compound & space group & system & theory & remark & result \\
\hline
SrSiO3 & Pm-3m & -1% biaxial strain in the (001) plane & r²SCAN & - & energy relative to the unstrained structure 2.435 meV atom⁻¹; direction-averaged in-plane stress σip (positive for tension) -3.814 GPa \\
CuAlSe2 & P42/m & - & GGA-PBEsol & - & orientationally averaged effective hole mass (harmonic average) 0.795 m_e; Hill-averaged shear modulus GH 6.32 GPa; isotropic Young's modulus in the Voigt–Reuss–Hill (VRH) scheme 16.45 GPa; elastic constant C11 19.90 GPa; elastic constant C12 12.01 GPa \\
YSc2ZnN & P4/mmm & - & HISS & - & elastic constant C33 232.8 GPa; elastic constant C44 83.63 GPa; VRH Poisson's ratio 0.188; longitudinal acoustic velocity (polycrystalline average) 6.888 km s⁻¹; S-wave velocity of the polycrystalline material 4.269 km s⁻¹; Debye temperature ΘD from the average sound velocity 530.2 K \\
Mo3Rh2Cu3 & R32 & - & GGA-PBEsol & - & elastic constant C33 329.9 GPa; elastic constant C44 71.99 GPa; VRH Poisson's ratio 0.338; longitudinal acoustic velocity (polycrystalline average) 5.678 km s⁻¹; S-wave velocity of the polycrystalline material 2.811 km s⁻¹; Debye temperature ΘD from the average sound velocity 393.0 K \\
Pd2AuAgSn4 & P-3m1 & +1.5% uniaxial strain along [0001], other dimensions held & PET-OMat-S (machine-learned potential) & - & energy relative to the unstrained structure 1.702 meV atom⁻¹; stress along the uniaxial loading direction (positive for tension) 1.569 GPa \\
ScTiNi2 & P4/mmm & - & OFR2 & - & volume per atom 14.4 Å3/atom \\
Pt4Mn3Fe & I4/mmm & - & r²SCAN-L & not the ground state & total magnetic moment per atom 2.02 μ_B/atom \\
Sr2UCoO6 & Fm-3m & - & PBEsol+SOC & doubtful & total magnetic moment per atom 0.10 μ_B/atom \\
NiAu2CuIn2 & P3m1 & - & LDA & - & electronic density of states near the Fermi level (within about 0.2 eV) 0.310 states/eV per atom \\
Ta2NbWSe8 & Pmm2 & +3% biaxial strain in the (010) plane & rev-vdW-DF2 & - & electronic density of states near the Fermi level (within about 0.4 eV) 0.615 states/eV per atom; energy relative to the unstrained structure 22.36 meV atom⁻¹; direction-averaged in-plane stress σip (positive for tension) 5.352 GPa \\
In2BiSe & Imma & - & GGA-PBEsol & - & crystal density 7.896 g/cm3; average nearest-neighbor distance 2.974 Å; unit cell dimension a 8.341 Å; cell length b 12.08 Å; unit-cell parameter c 8.644 Å \\
RbBaTeF & P4/nmm & - & PET-MAD-S 1.6+D3(BJ) (machine-learned potential) & - & bulk modulus B0 28 GPa \\